Bi<sub>2</sub>SnS<sub>5</sub> [Pbam] by r2SCAN+rVV10 => density 6.36 g/cm³, energy above competing phases 57 meV/atom, cohesive energy 3.41 eV/atom
V<sub>4</sub>MoS<sub>8</sub> [Cm] by r²SCAN => density 4.14 g/cm³, energy above competing phases 66 meV/atom, cohesive energy 4.80 eV/atom, states at Fermi level 0.20 per eV per atom
Fe<sub>5</sub>B<sub>2</sub>P [I4/mcm] by r²SCAN => density 7.11 g/cm³, energy above competing phases -3 meV/atom, cohesive energy 5.18 eV/atom, states at Fermi level 0.57 per eV per atom
DyNiPtO<sub>4</sub> [P4/mmm] by r2SCAN+U => density 8.95 g/cm³, energy above competing phases 372 meV/atom, states at Fermi level 0.41 per eV per atom
Hf<sub>2</sub>VN<sub>4</sub> [R3m] by r²SCAN => density 9.46 g/cm³, energy above competing phases 80 meV/atom, cohesive energy 6.78 eV/atom, states at Fermi level 0.37 per eV per atom
Ti3MnRu2O [Fd-3m] by r²SCAN => density 7.46 g/cm³, energy above competing phases 186 meV/atom, cohesive energy 5.77 eV/atom, states at Fermi level 0.76 per eV per atom
NaAgBiSnO<sub>6</sub> [C2] by r²SCAN => density 6.29 g/cm³, cohesive energy 3.72 eV/atom
InTaS<sub>4</sub> [P2/c] by r2SCAN+rVV10 => density 5.32 g/cm³, energy above competing phases 72 meV/atom, cohesive energy 4.76 eV/atom
Mn<sub>4</sub>Rh<sub>2</sub>AlGe [I4mm] by r²SCAN => density 7.76 g/cm³, energy above competing phases 105 meV/atom, cohesive energy 4.32 eV/atom, states at Fermi level 0.44 per eV per atom
TiMnAuP [Pm] by r2SCAN+rVV10 => density 8.65 g/cm³, energy above competing phases 63 meV/atom, cohesive energy 4.72 eV/atom, states at Fermi level 0.41 per eV per atom
Cu<sub>5</sub>FeGa<sub>2</sub>Rh<sub>4</sub>O<sub>13</sub> [P-6m2] by r2SCAN+U => density 6.57 g/cm³, energy above competing phases 36 meV/atom
Th<sub>5</sub>Pt<sub>4</sub>Cd [Pbam] by r²SCAN => density 13.62 g/cm³, cohesive energy 6.36 eV/atom, states at Fermi level 0.743 per eV per atom
CrNi2Ir [Pmmn] by r²SCAN => density 12.54 g/cm³, energy above competing phases 81 meV/atom, cohesive energy 5.02 eV/atom, states at Fermi level 1.20 per eV per atom
AlGe<sub>2</sub>N<sub>3</sub> [Pca2<sub>1</sub>] by r²SCAN => density 4.71 g/cm³, cohesive energy 4.83 eV/atom
AgSn<sub>2</sub>Bi<sub>3</sub> [P4/mmm] by r2SCAN+rVV10 => density 8.97 g/cm³, energy above competing phases 184 meV/atom, cohesive energy 2.77 eV/atom, states at Fermi level 0.49 per eV per atom
YV<sub>5</sub>Co<sub>3</sub> [Pmma] by r²SCAN => density 6.66 g/cm³, energy above competing phases 75 meV/atom, cohesive energy 4.70 eV/atom, states at Fermi level 0.83 per eV per atom
Al<sub>2</sub>Te<sub>3</sub> [C2/m], spin-paired calculation by r2SCAN+rVV10 => density 4.36 g/cm³, cohesive energy 3.50 eV/atom [experiment: Al2Te3 (hexagonal, P63mc): density = 4.5 g/cm³; Al2Te3 (phase not stated): cohesive energy = 3.36 eV per atom (heats of formation)]
CaSi<sub>2</sub>Sb [P2<sub>1</sub>] by r²SCAN => density 3.52 g/cm³, energy above competing phases 296 meV/atom, cohesive energy 3.74 eV/atom, states at Fermi level 0.03 per eV per atom
Cs<sub>2</sub>Ga<sub>2</sub>(O<sub>2</sub>)(PO<sub>4</sub>)<sub>2</sub> [P-1] by r2SCAN+U => density 3.77 g/cm³
NdTi<sub>5</sub>Sb [R3m] by r²SCAN => density 5.49 g/cm³, energy above competing phases 254 meV/atom, states at Fermi level 0.79 per eV per atom
AgPtSe<sub>2</sub> [I4<sub>1</sub>/amd] by r2SCAN+rVV10 => density 9.80 g/cm³, energy above competing phases 159 meV/atom, cohesive energy 3.85 eV/atom, states at Fermi level 0.35 per eV per atom
Fe<sub>6</sub>C [C2/m] by r²SCAN => density 7.54 g/cm³, energy above competing phases 95 meV/atom, cohesive energy 4.99 eV/atom, states at Fermi level 0.43 per eV per atom
Hf<sub>2</sub>GeN<sub>4</sub> [Fddd] by r²SCAN => density 9.42 g/cm³, energy above competing phases 110 meV/atom, cohesive energy 6.30 eV/atom
BaTiO [P4/nmm] by r²SCAN => density 4.44 g/cm³, energy above competing phases 143 meV/atom, cohesive energy 5.00 eV/atom, states at Fermi level 0.36 per eV per atom